First-principles data

monoclinic O9S2W (#14) by r2SCAN+rVV10 -> stiffness coefficient c11 24.4 GPa, stiffness coefficient c12 8.2 GPa, stiffness coefficient c13 16.4 GPa, stiffness coefficient c22 28.5 GPa, stiffness coefficient c23 13.6 GPa, stiffness coefficient c33 38.0 GPa
cubic Ba6S8Zr (#225) by r2SCAN+rVV10 -> stiffness coefficient c11 96.0 GPa, stiffness coefficient c12 19.6 GPa, stiffness coefficient c44 19.7 GPa
orthorhombic RuTa11 (#71) by r2SCAN -> stiffness coefficient c11 308 GPa, stiffness coefficient c12 167 GPa, stiffness coefficient c13 171 GPa, stiffness coefficient c22 298 GPa, stiffness coefficient c23 169 GPa, stiffness coefficient c33 299 GPa
monoclinic Sc2Zr (#15) by r2SCAN -> stiffness coefficient c11 123 GPa, stiffness coefficient c12 46.2 GPa, stiffness coefficient c13 34.9 GPa, stiffness coefficient c22 120 GPa, stiffness coefficient c23 39.1 GPa, stiffness coefficient c33 114 GPa
C26H22Bi2Br6S4 (P-1) by r2SCAN+rVV10 -> stiffness coefficient c45 3.6 GPa, stiffness coefficient c46 2.3 GPa, stiffness coefficient c56 8.0 GPa
MgMo3S4 (P-1) by r2SCAN -> stiffness coefficient c45 2.0 GPa, stiffness coefficient c46 6.5 GPa, stiffness coefficient c56 -4.6 GPa
monoclinic F5NiY (#15) by r2SCAN+U -> stiffness coefficient c44 39.2 GPa, stiffness coefficient c55 69.3 GPa, stiffness coefficient c66 22.2 GPa, stiffness coefficient c15 68.9 GPa, stiffness coefficient c25 -22.6 GPa, stiffness coefficient c35 -21.4 GPa
C8H10Br3Cu2NO2 (P-1) by r2SCAN+rVV10 -> stiffness coefficient c24 0.5 GPa, stiffness coefficient c25 1.4 GPa, stiffness coefficient c26 1.8 GPa, stiffness coefficient c34 3.1 GPa, stiffness coefficient c35 0.9 GPa, stiffness coefficient c36 0.6 GPa